optPBE-vdW gives Ga4InN3PSb (Cm) (remark: doubtful: it includes the strain energy of another functional's geometry) an energy of mixing from InGa4P4Sb and InGa4N4Sb in the Cm structure of 64.67 meV/atom.